Relaxed structures from a DFT study of an adatom of Ni on free-standing monolayer WSe2 (2H) under 4% biaxial tension

They can include metastable forms and reference structures, such as a clean host or a free molecule. Learned potentials proposed many of the starting structures, and made any amorphous part.

A slab (NiSe72W36, charge +2, net moment 2 μB), relaxed in r2SCAN+rVV10:
109
Lattice="20.5869 0 0 -10.2934 17.8287 0 0 0 19" pbc="T T F"
Se 6.866 1.987 7.345
Se 10.294 1.986 7.337
Se 13.722 1.987 7.345
Se 5.152 4.954 7.349
Se 8.581 4.957 7.34
Se 12.007 4.957 7.34
Se 15.436 4.954 7.349
Se -3.432 7.921 7.345
Se 3.434 7.921 7.345
Se 6.866 7.925 7.343
Se 10.294 7.927 7.343
Se 13.722 7.925 7.343
Se -5.149 10.894 7.345
Se -1.716 10.89 7.343
Se 1.717 10.89 7.343
Se 5.15 10.894 7.345
Se -3.436 13.867 7.345
Se 0.001 13.865 7.339
Se 3.437 13.867 7.345
Se -1.713 16.839 7.337
Se 1.714 16.839 7.337
Se 0.001 1.965 7.414
Se 3.44 1.987 7.359
Se 17.148 1.987 7.359
Se -1.719 4.939 7.365
Se 1.721 4.939 7.365
Se 0.001 7.911 7.351
Se 8.583 10.897 7.353
Se 12.005 10.897 7.353
Se -6.871 13.867 7.361
Se 6.872 13.867 7.362
Se 10.294 13.867 7.373
Se -8.583 16.843 7.405
Se -5.145 16.844 7.354
Se 5.146 16.844 7.354
Se 8.584 16.843 7.405
W 3.461 0.024 8.991
W 6.876 0.005 8.964
W 10.294 0.003 8.957
W 13.712 0.005 8.964
W 17.127 0.024 8.99
W 1.752 2.967 9.001
W 5.159 2.977 8.977
W 8.583 2.977 8.961
W 12.005 2.977 8.961
W 15.429 2.977 8.977
W 18.836 2.967 9.001
W 0.001 5.935 8.98
W 3.441 5.946 8.972
W 6.869 5.946 8.965
W 10.294 5.945 8.962
W 13.719 5.946 8.965
W 17.147 5.946 8.972
W -1.717 8.91 8.965
W 1.718 8.91 8.965
W 5.149 8.913 8.964
W 8.58 8.912 8.967
W 12.008 8.912 8.967
W 15.439 8.912 8.964
W -3.431 11.883 8.963
W 0.001 11.883 8.96
W 3.432 11.883 8.963
W 6.861 11.878 8.973
W 10.294 11.88 8.985
W 13.727 11.878 8.972
W 8.58 14.837 9.003
W 12.008 14.837 9.003
W -5.145 14.858 8.973
W -1.714 14.858 8.959
W 1.715 14.858 8.959
W 5.146 14.858 8.973
W 10.294 17.818 9.02
Se 3.468 1.993 10.618
Se 6.881 1.985 10.588
Se 10.294 1.983 10.58
Se 13.707 1.985 10.588
Se 17.12 1.993 10.617
Se -1.733 4.969 10.6
Se 1.734 4.969 10.6
Se 5.161 4.962 10.592
Se 8.583 4.955 10.584
Se 12.005 4.955 10.584
Se 15.427 4.962 10.592
Se -3.435 7.929 10.588
Se 0.001 7.925 10.589
Se 3.436 7.929 10.588
Se 6.865 7.924 10.586
Se 10.294 7.921 10.587
Se 13.723 7.924 10.586
Se -5.141 10.889 10.587
Se -1.714 10.894 10.582
Se 1.715 10.894 10.582
Se 5.142 10.889 10.587
Se 8.574 10.884 10.595
Se 12.014 10.884 10.595
Se -6.843 13.845 10.6
Se 6.845 13.845 10.6
Se 10.294 13.845 10.619
Se -3.423 13.864 10.584
Se 0.001 13.866 10.579
Se 3.424 13.864 10.584
Se -5.111 16.841 10.595
Se -1.705 16.838 10.581
Se 1.707 16.838 10.581
Se 5.112 16.841 10.594
Se 0.001 2.071 10.657
Se -8.466 16.803 10.651
Se 8.467 16.803 10.65
Ni 10.294 17.8 11.663

A slab (NiSe72W36, charge +2), relaxed in r2SCAN+rVV10:
109
Lattice="20.5869 0 0 -10.2934 17.8287 0 0 0 19" pbc="T T F"
Se 3.436 1.982 7.425
Se 6.864 1.983 7.409
Se 10.294 1.982 7.401
Se 13.723 1.983 7.409
Se 17.152 1.982 7.424
Se -1.719 4.957 7.416
Se 1.72 4.957 7.416
Se 5.151 4.951 7.409
Se 8.58 4.952 7.402
Se 12.008 4.952 7.402
Se 15.437 4.951 7.409
Se -3.433 7.926 7.4
Se 0.001 7.924 7.402
Se 3.434 7.926 7.4
Se 6.865 7.922 7.401
Se 10.294 7.921 7.402
Se 13.723 7.922 7.401
Se -5.144 10.891 7.4
Se -1.715 10.895 7.398
Se 1.716 10.895 7.398
Se 5.146 10.891 7.4
Se 8.581 10.891 7.409
Se 12.007 10.891 7.409
Se -6.859 13.86 7.416
Se -3.43 13.865 7.403
Se 0.001 13.865 7.398
Se 3.431 13.865 7.403
Se 6.86 13.859 7.416
Se 10.294 13.861 7.425
Se -5.139 16.838 7.416
Se -1.711 16.837 7.401
Se 1.712 16.837 7.401
Se 5.14 16.838 7.416
Se 0.001 1.979 7.459
Se -8.578 16.838 7.459
Se 8.579 16.838 7.459
W 3.457 0.007 9.048
W 6.876 0.001 9.026
W 10.294 0 9.021
W 13.712 0 9.026
W 17.13 0.007 9.048
W 1.736 2.989 9.048
W 5.152 2.973 9.036
W 8.582 2.973 9.024
W 12.006 2.973 9.024
W 15.436 2.973 9.036
W 18.852 2.989 9.048
W 6.867 5.944 9.024
W 10.294 5.942 9.023
W 13.721 5.944 9.024
W -3.438 5.953 9.026
W 0 5.951 9.031
W 3.439 5.952 9.026
W -5.147 8.913 9.021
W -1.716 8.916 9.02
W 1.717 8.917 9.02
W 5.148 8.913 9.021
W 8.579 8.909 9.024
W 12.009 8.909 9.024
W -6.857 11.873 9.026
W -3.428 11.882 9.02
W 0.001 11.885 9.018
W 3.429 11.882 9.02
W 6.858 11.873 9.026
W 10.294 11.879 9.036
W 8.572 14.83 9.048
W 12.016 14.83 9.048
W -5.139 14.852 9.031
W -1.712 14.856 9.02
W 1.713 14.856 9.02
W 5.14 14.852 9.031
W 0 -0.001 9.071
Se 6.875 1.982 10.648
Se 10.294 1.98 10.644
Se 13.712 1.982 10.647
Se 5.155 4.961 10.647
Se 8.581 4.953 10.644
Se 12.007 4.953 10.644
Se 15.433 4.962 10.647
Se -3.433 7.933 10.643
Se 0.001 7.935 10.644
Se 3.434 7.933 10.643
Se 6.863 7.923 10.643
Se 10.294 7.92 10.644
Se 13.725 7.923 10.643
Se -5.139 10.887 10.643
Se -1.713 10.896 10.64
Se 1.714 10.896 10.64
Se 5.14 10.887 10.643
Se 8.574 10.882 10.647
Se 12.014 10.882 10.647
Se -3.42 13.86 10.644
Se 0.001 13.863 10.64
Se 3.421 13.86 10.644
Se -1.705 16.834 10.644
Se 1.706 16.834 10.644
Se 3.449 1.99 10.663
Se 17.139 1.99 10.663
Se 0 2.072 10.696
Se -1.727 4.982 10.651
Se 1.728 4.982 10.651
Se -6.841 13.84 10.652
Se 6.843 13.84 10.652
Se 10.294 13.846 10.663
Se -8.498 16.791 10.697
Se -5.114 16.833 10.652
Se 5.115 16.833 10.652
Se 8.499 16.792 10.697
Ni 0 -0.001 11.602

A slab (NiSe72W36), relaxed in r2SCAN+rVV10:
109
Lattice="20.5869 0 0 -10.2934 17.8287 0 0 0 19" pbc="T T F"
Se 3.435 1.983 7.442
Se 6.861 1.983 7.43
Se 10.294 1.982 7.424
Se 13.726 1.983 7.429
Se 17.153 1.982 7.442
Se -1.717 4.95 7.434
Se 1.718 4.95 7.434
Se 5.148 4.95 7.43
Se 8.579 4.953 7.424
Se 12.009 4.952 7.424
Se 15.44 4.95 7.43
Se -3.431 7.924 7.423
Se 0.001 7.92 7.426
Se 3.433 7.924 7.422
Se 6.864 7.923 7.424
Se 10.294 7.923 7.425
Se 13.724 7.923 7.424
Se -5.146 10.894 7.422
Se -1.715 10.895 7.421
Se 1.716 10.895 7.421
Se 5.147 10.894 7.423
Se 8.581 10.895 7.43
Se 12.007 10.895 7.43
Se -6.864 13.866 7.434
Se -3.433 13.868 7.425
Se 0.001 13.866 7.42
Se 3.435 13.868 7.425
Se 6.866 13.866 7.434
Se 10.294 13.863 7.442
Se -5.147 16.841 7.434
Se -1.714 16.838 7.422
Se 1.715 16.838 7.422
Se 5.148 16.84 7.434
Se 0.001 1.974 7.471
Se -8.584 16.841 7.471
Se 8.584 16.841 7.471
W 6.87 -0.001 9.048
W 10.294 -0.001 9.043
W 13.717 -0.001 9.047
W 8.58 2.973 9.046
W 12.007 2.972 9.046
W -3.434 5.949 9.048
W 3.435 5.95 9.048
W 6.865 5.944 9.047
W 10.294 5.943 9.045
W 13.723 5.943 9.046
W -5.146 8.914 9.044
W -1.716 8.916 9.043
W 1.717 8.916 9.043
W 5.147 8.914 9.044
W 8.579 8.912 9.047
W 12.01 8.912 9.047
W -6.857 11.879 9.048
W -3.429 11.884 9.043
W 0.001 11.885 9.041
W 3.431 11.884 9.043
W 6.859 11.879 9.048
W -1.713 14.857 9.043
W 1.714 14.857 9.042
W 0.001 0 9.082
W 3.451 0.014 9.068
W 17.136 0.014 9.068
W 1.738 2.981 9.068
W 5.151 2.974 9.058
W 15.436 2.973 9.058
W 18.85 2.981 9.068
W 0.001 5.944 9.053
W 10.294 11.881 9.059
W 8.581 14.833 9.068
W 12.007 14.833 9.068
W -5.145 14.856 9.052
W 5.146 14.856 9.053
Se 3.446 1.989 10.691
Se 6.872 1.981 10.671
Se 10.294 1.98 10.665
Se 13.716 1.981 10.67
Se 17.142 1.989 10.69
Se 0.001 2.078 10.741
Se -1.725 4.971 10.676
Se 1.726 4.971 10.676
Se 5.152 4.96 10.671
Se 8.58 4.953 10.667
Se 12.008 4.953 10.667
Se 15.436 4.959 10.671
Se -3.431 7.93 10.666
Se 0.001 7.929 10.666
Se 3.433 7.93 10.666
Se 6.862 7.924 10.666
Se 10.294 7.921 10.667
Se 13.726 7.924 10.666
Se -5.141 10.891 10.666
Se -1.713 10.896 10.663
Se 1.715 10.896 10.663
Se 5.142 10.891 10.666
Se 8.574 10.887 10.671
Se 12.014 10.887 10.671
Se -6.85 13.848 10.676
Se 6.851 13.848 10.676
Se -3.425 13.863 10.666
Se 0.001 13.865 10.663
Se 3.426 13.864 10.666
Se 10.294 13.851 10.691
Se -8.493 16.789 10.741
Se -5.125 16.837 10.675
Se -1.709 16.835 10.666
Se 1.71 16.835 10.666
Se 5.125 16.837 10.675
Se 8.493 16.789 10.742
Ni 0 -0.001 11.58

A slab (NiSe72W36, charge +1, net moment 1 μB), relaxed in r2SCAN+rVV10:
109
Lattice="20.5869 0 0 -10.2934 17.8287 0 0 0 19" pbc="T T F"
Se 0.002 1.986 7.42
Se 3.437 1.983 7.389
Se 6.864 1.984 7.373
Se 10.295 1.984 7.366
Se 13.725 1.984 7.373
Se 17.153 1.983 7.389
Se -1.719 4.956 7.379
Se 1.72 4.956 7.38
Se 5.151 4.951 7.373
Se 8.58 4.952 7.366
Se 12.008 4.953 7.366
Se 15.437 4.951 7.373
Se -3.434 7.925 7.364
Se 0 7.922 7.367
Se 3.434 7.925 7.365
Se 6.865 7.922 7.366
Se 10.293 7.922 7.366
Se 13.722 7.923 7.365
Se -5.147 10.893 7.365
Se -1.716 10.895 7.362
Se 1.716 10.895 7.362
Se 5.147 10.893 7.365
Se 8.581 10.893 7.373
Se 12.006 10.893 7.373
Se -6.861 13.862 7.381
Se -3.431 13.868 7.367
Se 0.001 13.867 7.362
Se 3.433 13.867 7.367
Se 6.861 13.861 7.381
Se 10.294 13.86 7.39
Se -8.573 16.834 7.42
Se -5.141 16.84 7.381
Se -1.712 16.84 7.365
Se 1.715 16.84 7.365
Se 5.143 16.84 7.381
Se 8.574 16.835 7.42
W 0.001 -0.001 9.031
W 3.456 0.009 9.017
W 6.875 0.002 8.994
W 10.295 0.002 8.987
W 13.715 0.002 8.994
W 17.132 0.009 9.017
W 1.738 2.988 9.015
W 5.154 2.974 9.004
W 8.582 2.974 8.99
W 12.007 2.974 8.99
W 15.436 2.975 9.003
W 18.852 2.989 9.016
W 0 5.949 8.997
W 6.867 5.944 8.99
W 10.294 5.942 8.988
W 13.721 5.944 8.989
W -3.438 5.952 8.992
W 3.439 5.951 8.993
W -5.148 8.914 8.986
W -1.717 8.916 8.985
W 1.717 8.916 8.985
W 5.148 8.913 8.986
W 8.579 8.91 8.99
W 12.008 8.91 8.99
W -3.43 11.884 8.986
W 0 11.886 8.983
W 3.43 11.884 8.986
W 6.858 11.875 8.993
W 10.293 11.878 9.004
W 13.728 11.875 8.993
W 8.574 14.83 9.017
W 12.014 14.83 9.017
W -5.14 14.853 8.998
W -1.713 14.857 8.986
W 1.714 14.858 8.986
W 5.141 14.854 8.998
Se 3.45 1.991 10.634
Se 6.876 1.983 10.617
Se 10.295 1.982 10.611
Se 13.713 1.983 10.617
Se 17.139 1.992 10.634
Se 0.002 2.063 10.65
Se -1.727 4.982 10.621
Se 1.728 4.982 10.621
Se 5.155 4.962 10.616
Se 8.582 4.954 10.612
Se 12.007 4.954 10.611
Se 15.433 4.963 10.616
Se -3.434 7.933 10.61
Se 0 7.934 10.61
Se 3.434 7.933 10.61
Se 6.863 7.923 10.611
Se 10.294 7.919 10.611
Se 13.724 7.924 10.61
Se -5.14 10.889 10.61
Se -1.714 10.896 10.606
Se 1.714 10.896 10.606
Se 5.14 10.888 10.61
Se 8.573 10.882 10.617
Se 12.013 10.883 10.617
Se -6.842 13.841 10.622
Se 6.843 13.841 10.622
Se 10.294 13.845 10.634
Se -3.421 13.861 10.611
Se 0.001 13.864 10.606
Se 3.422 13.861 10.611
Se -5.114 16.833 10.622
Se -1.705 16.836 10.611
Se 1.708 16.836 10.611
Se 5.116 16.833 10.622
Se -8.506 16.796 10.652
Se 8.507 16.796 10.651
Ni 0 -0.001 11.638

A slab (NiSe72W36, charge +1, net moment 1 μB), relaxed in HSE06:
109
Lattice="20.5122 0 0 -10.2561 17.7641 0 0 0 19" pbc="T T F"
Se 0.002 1.966 7.344
Se 3.429 1.977 7.298
Se 6.841 1.976 7.287
Se 10.258 1.975 7.281
Se 13.676 1.976 7.289
Se 17.091 1.975 7.306
Se -1.714 4.929 7.297
Se 1.716 4.934 7.292
Se 5.134 4.934 7.284
Se 8.551 4.934 7.279
Se 11.967 4.934 7.281
Se 15.383 4.932 7.289
Se -3.42 7.895 7.281
Se -0.001 7.891 7.283
Se 3.421 7.896 7.277
Se 6.841 7.893 7.277
Se 10.258 7.892 7.279
Se 13.674 7.892 7.281
Se -5.13 10.855 7.282
Se -1.712 10.857 7.279
Se 1.709 10.856 7.277
Se 5.128 10.853 7.277
Se 8.55 10.85 7.284
Se 11.965 10.851 7.287
Se -6.847 13.817 7.3
Se -3.427 13.821 7.287
Se -0.002 13.818 7.279
Se 3.422 13.819 7.283
Se 6.841 13.811 7.292
Se 10.258 13.806 7.298
Se -8.558 16.784 7.348
Se -5.133 16.786 7.3
Se -1.709 16.779 7.282
Se 1.709 16.779 7.281
Se 5.13 16.783 7.297
Se 8.554 16.779 7.344
W 3.437 0.025 8.933
W 6.846 0.003 8.906
W 10.256 0.001 8.899
W 13.667 0.001 8.906
W 17.073 0.013 8.934
W 1.742 2.975 8.925
W 5.139 2.967 8.913
W 8.552 2.964 8.9
W 11.964 2.963 8.902
W 15.379 2.964 8.917
W 18.782 2.971 8.934
W -3.424 5.927 8.906
W 0.001 5.922 8.909
W 3.427 5.93 8.901
W 6.844 5.923 8.898
W 10.258 5.92 8.898
W 13.672 5.921 8.902
W -5.129 8.881 8.899
W -1.711 8.883 8.898
W 1.711 8.883 8.896
W 5.13 8.881 8.895
W 8.549 8.876 8.898
W 11.965 8.876 8.9
W -3.421 11.842 8.9
W -0.001 11.843 8.896
W 3.419 11.841 8.896
W 6.835 11.831 8.901
W 10.256 11.83 8.913
W 13.676 11.834 8.906
W -5.133 14.806 8.913
W -1.71 14.805 8.9
W 1.708 14.804 8.898
W 5.128 14.802 8.909
W 8.55 14.768 8.925
W 11.953 14.775 8.933
W 20.508 0.003 8.963
Se 3.447 1.995 10.546
Se 6.853 1.978 10.524
Se 10.257 1.974 10.519
Se 13.662 1.975 10.526
Se 17.073 1.986 10.549
Se 5.139 4.947 10.522
Se 8.551 4.937 10.518
Se 11.963 4.936 10.52
Se 15.377 4.944 10.526
Se -1.72 4.961 10.532
Se 1.727 4.963 10.528
Se -3.421 7.903 10.519
Se 0.001 7.902 10.517
Se 3.423 7.903 10.516
Se 6.839 7.894 10.515
Se 10.256 7.89 10.518
Se 13.675 7.894 10.519
Se -5.124 10.85 10.52
Se 5.123 10.848 10.516
Se 8.541 10.84 10.522
Se 11.969 10.84 10.524
Se -1.708 10.857 10.515
Se 1.708 10.856 10.513
Se -6.827 13.792 10.533
Se -3.416 13.815 10.52
Se -0.001 13.815 10.515
Se 3.413 13.812 10.517
Se 6.822 13.787 10.528
Se 10.252 13.782 10.546
Se -5.102 16.78 10.533
Se -1.702 16.776 10.52
Se 1.701 16.775 10.519
Se 5.099 16.773 10.532
Se 0.015 2.077 10.566
Se -8.471 16.733 10.573
Se 8.464 16.712 10.566
Ni 20.485 0.016 11.723

A slab (NiSe72W36), relaxed in HSE06:
109
Lattice="20.5122 0 0 -10.2561 17.7641 0 0 0 19" pbc="T T F"
Se 3.422 1.975 7.424
Se 6.837 1.975 7.413
Se 10.256 1.974 7.408
Se 13.676 1.975 7.413
Se 17.091 1.976 7.424
Se -1.711 4.932 7.417
Se 1.711 4.931 7.418
Se 5.129 4.933 7.413
Se 8.547 4.934 7.408
Se 11.965 4.934 7.409
Se 15.383 4.933 7.413
Se -3.419 7.896 7.407
Se 0 7.892 7.411
Se 3.419 7.896 7.407
Se 6.838 7.894 7.408
Se 10.256 7.894 7.408
Se 13.674 7.895 7.408
Se -5.128 10.855 7.407
Se -1.71 10.856 7.406
Se 1.709 10.856 7.406
Se 5.127 10.855 7.407
Se 8.548 10.855 7.413
Se 11.963 10.855 7.413
Se -6.84 13.816 7.417
Se -3.421 13.818 7.411
Se 0 13.816 7.406
Se 3.421 13.818 7.41
Se 6.84 13.816 7.417
Se 10.256 13.813 7.424
Se -5.129 16.78 7.418
Se -1.708 16.777 7.407
Se 1.709 16.777 7.407
Se 5.13 16.78 7.418
Se 0 1.959 7.459
Se -8.558 16.784 7.459
Se 8.558 16.784 7.459
W 3.437 0.014 9.047
W 6.845 0 9.029
W 10.256 0 9.025
W 13.668 0 9.029
W 17.075 0.014 9.047
W 1.732 2.969 9.047
W 5.133 2.963 9.037
W 8.549 2.962 9.027
W 11.964 2.962 9.027
W 15.38 2.963 9.037
W 18.782 2.97 9.047
W -3.422 5.928 9.028
W 0 5.922 9.033
W 3.422 5.927 9.028
W 6.84 5.922 9.026
W 10.256 5.921 9.025
W 13.673 5.923 9.027
W -5.128 8.882 9.024
W -1.71 8.883 9.024
W 1.71 8.883 9.024
W 5.128 8.882 9.024
W 8.547 8.879 9.026
W 11.965 8.88 9.026
W -6.834 11.837 9.028
W -3.418 11.842 9.025
W 0 11.843 9.023
W 3.418 11.841 9.024
W 6.834 11.836 9.028
W 10.256 11.837 9.037
W -5.127 14.802 9.033
W -1.708 14.803 9.025
W 1.708 14.803 9.025
W 5.127 14.802 9.033
W 8.549 14.779 9.047
W 11.963 14.78 9.047
W 0 -0.001 9.081
Se 6.846 1.974 10.647
Se 10.256 1.973 10.643
Se 13.667 1.974 10.647
Se 5.133 4.942 10.647
Se 8.549 4.935 10.643
Se 11.964 4.935 10.643
Se 15.379 4.942 10.647
Se -3.42 7.901 10.643
Se 0 7.9 10.643
Se 3.42 7.901 10.643
Se 6.837 7.895 10.643
Se 10.256 7.893 10.643
Se 13.675 7.896 10.643
Se 8.543 10.848 10.647
Se 11.969 10.848 10.647
Se -5.124 10.852 10.643
Se -1.708 10.856 10.641
Se 1.708 10.856 10.641
Se 5.124 10.852 10.643
Se -3.414 13.814 10.644
Se 0 13.815 10.641
Se 3.414 13.814 10.643
Se -1.704 16.775 10.644
Se 1.704 16.775 10.644
Se 3.434 1.982 10.666
Se 17.079 1.983 10.665
Se 0 2.071 10.712
Se -1.719 4.952 10.652
Se 1.719 4.952 10.652
Se -6.827 13.799 10.652
Se 6.827 13.799 10.652
Se 10.256 13.799 10.665
Se -8.463 16.728 10.712
Se 8.462 16.727 10.712
Se -5.108 16.777 10.652
Se 5.108 16.776 10.652
Ni 0 0 11.594

A slab (NiSe72W36, charge -1, net moment 1 μB), relaxed in r2SCAN+rVV10:
109
Lattice="20.5869 0 0 -10.2934 17.8287 0 0 0 19" pbc="T T F"
Se 3.435 1.982 7.444
Se 6.861 1.982 7.433
Se 10.293 1.981 7.428
Se 13.726 1.982 7.433
Se 17.152 1.982 7.443
Se -1.717 4.95 7.437
Se 1.718 4.949 7.437
Se 5.148 4.949 7.434
Se 15.439 4.949 7.433
Se 8.579 4.952 7.429
Se 12.008 4.952 7.428
Se -3.432 7.924 7.426
Se 0 7.919 7.43
Se 3.432 7.924 7.427
Se 6.864 7.923 7.428
Se 10.294 7.922 7.429
Se 13.724 7.922 7.428
Se -5.146 10.893 7.427
Se -1.715 10.894 7.425
Se 1.716 10.894 7.425
Se 5.147 10.893 7.427
Se 8.581 10.895 7.434
Se 12.007 10.894 7.434
Se -6.864 13.865 7.437
Se -3.434 13.867 7.43
Se 0 13.865 7.425
Se 3.434 13.867 7.43
Se 6.865 13.865 7.437
Se 10.294 13.862 7.444
Se -5.147 16.84 7.437
Se -1.714 16.838 7.426
Se 1.715 16.838 7.426
Se 5.147 16.84 7.437
Se 0 1.974 7.473
Se -8.583 16.84 7.473
Se 8.583 16.84 7.473
W 6.87 -0.001 9.049
W 10.294 -0.001 9.044
W 13.717 -0.001 9.048
W 8.58 2.972 9.047
W 12.007 2.972 9.047
W -3.435 5.948 9.049
W 3.435 5.948 9.049
W 6.865 5.943 9.048
W 10.294 5.942 9.046
W 13.723 5.943 9.047
W -5.146 8.913 9.045
W -1.716 8.915 9.044
W 1.716 8.915 9.044
W 5.147 8.913 9.045
W 8.578 8.911 9.048
W 12.009 8.911 9.048
W -6.858 11.879 9.049
W -3.43 11.884 9.044
W 0 11.885 9.042
W 3.43 11.884 9.044
W 6.859 11.879 9.049
W -1.714 14.856 9.044
W 1.714 14.856 9.044
W 0 0 9.079
W 3.452 0.015 9.068
W 17.135 0.015 9.067
W 1.74 2.98 9.068
W 5.151 2.973 9.059
W 15.436 2.973 9.058
W 18.847 2.98 9.067
W 0 5.943 9.053
W 10.294 11.881 9.059
W 8.582 14.831 9.068
W 12.006 14.831 9.068
W -5.145 14.856 9.053
W 5.146 14.856 9.053
Se 3.445 1.988 10.689
Se 6.871 1.98 10.669
Se 10.294 1.979 10.664
Se 13.716 1.98 10.668
Se 17.142 1.988 10.688
Se 0 2.076 10.736
Se -1.725 4.97 10.673
Se 1.725 4.97 10.673
Se 5.151 4.959 10.669
Se 8.58 4.953 10.665
Se 12.007 4.952 10.665
Se 15.436 4.958 10.668
Se -3.432 7.929 10.664
Se 0 7.928 10.664
Se 3.433 7.929 10.664
Se 6.862 7.923 10.664
Se 10.294 7.921 10.665
Se 13.726 7.923 10.664
Se -5.142 10.89 10.664
Se -1.714 10.895 10.661
Se 1.714 10.895 10.662
Se 5.142 10.89 10.664
Se 8.574 10.887 10.669
Se 12.013 10.887 10.669
Se -6.85 13.848 10.673
Se 6.851 13.849 10.673
Se -3.426 13.863 10.664
Se 0 13.864 10.661
Se 3.427 13.863 10.664
Se 10.294 13.85 10.689
Se -8.494 16.79 10.736
Se -5.125 16.836 10.673
Se -1.709 16.835 10.664
Se 1.71 16.835 10.664
Se 5.126 16.836 10.673
Se 8.494 16.79 10.736
Ni 0 -0.001 11.575

A slab (NiSe72W36, charge -2, net moment 2 μB), relaxed in r2SCAN+rVV10:
109
Lattice="20.5869 0 0 -10.2934 17.8287 0 0 0 19" pbc="T T F"
Se 3.435 1.982 7.446
Se 6.862 1.983 7.435
Se 10.294 1.982 7.431
Se 13.726 1.983 7.435
Se 17.153 1.982 7.446
Se -1.717 4.95 7.439
Se 1.718 4.95 7.439
Se 15.439 4.95 7.436
Se 5.149 4.95 7.436
Se 8.579 4.952 7.432
Se 12.009 4.952 7.432
Se -3.431 7.924 7.429
Se 0.001 7.92 7.433
Se 3.433 7.924 7.43
Se 6.864 7.923 7.431
Se 10.294 7.923 7.432
Se 13.724 7.923 7.431
Se -5.146 10.894 7.429
Se -1.715 10.894 7.428
Se 1.716 10.894 7.428
Se 5.147 10.894 7.43
Se 8.581 10.895 7.436
Se 12.007 10.894 7.436
Se -6.864 13.865 7.439
Se -3.433 13.868 7.432
Se 0.001 13.866 7.428
Se 3.435 13.868 7.432
Se 6.866 13.865 7.439
Se 10.294 13.863 7.447
Se -5.147 16.84 7.439
Se -1.714 16.838 7.429
Se 1.715 16.838 7.429
Se 5.148 16.84 7.439
Se 0.001 1.975 7.471
Se -8.582 16.84 7.471
Se 8.583 16.84 7.471
W 6.87 0 9.048
W 10.294 0 9.044
W 13.718 0 9.048
W 8.58 2.972 9.047
W 12.008 2.972 9.047
W -3.435 5.948 9.049
W 3.436 5.948 9.049
W 6.865 5.943 9.048
W 10.294 5.942 9.047
W 13.723 5.943 9.048
W -5.146 8.914 9.045
W -1.716 8.915 9.044
W 1.717 8.915 9.044
W 5.147 8.914 9.045
W 8.579 8.912 9.048
W 12.01 8.912 9.048
W -6.859 11.879 9.049
W -3.43 11.884 9.044
W 0.001 11.885 9.043
W 3.431 11.884 9.044
W 6.86 11.879 9.049
W -1.714 14.857 9.044
W 1.715 14.857 9.044
W 0 0 9.073
W 3.449 0.012 9.066
W 17.139 0.012 9.066
W 1.736 2.979 9.066
W 5.152 2.974 9.058
W 15.436 2.973 9.058
W 18.852 2.979 9.066
W 0.001 5.943 9.053
W 10.294 11.88 9.058
W 8.581 14.836 9.067
W 12.007 14.835 9.066
W -5.145 14.856 9.052
W 5.146 14.856 9.052
Se 3.443 1.987 10.683
Se 6.871 1.981 10.666
Se 10.294 1.98 10.661
Se 13.717 1.981 10.666
Se 17.144 1.987 10.683
Se 0 2.074 10.732
Se -1.725 4.969 10.669
Se 1.726 4.969 10.67
Se 5.152 4.958 10.666
Se 8.58 4.953 10.662
Se 12.008 4.953 10.662
Se 15.436 4.958 10.666
Se -3.432 7.929 10.661
Se 0.001 7.928 10.661
Se 3.433 7.929 10.661
Se 6.862 7.924 10.662
Se 10.294 7.922 10.663
Se 13.726 7.923 10.662
Se -5.142 10.891 10.661
Se -1.714 10.895 10.659
Se 1.715 10.895 10.659
Se 5.143 10.891 10.661
Se 8.575 10.888 10.666
Se 12.013 10.888 10.666
Se -6.851 13.849 10.669
Se 6.852 13.849 10.67
Se -3.426 13.864 10.661
Se 0.001 13.865 10.658
Se 3.427 13.864 10.661
Se 10.294 13.853 10.683
Se -8.496 16.791 10.732
Se -5.126 16.837 10.669
Se -1.71 16.836 10.661
Se 1.711 16.836 10.661
Se 5.127 16.837 10.669
Se 8.497 16.791 10.732
Ni 0 -0.001 11.572
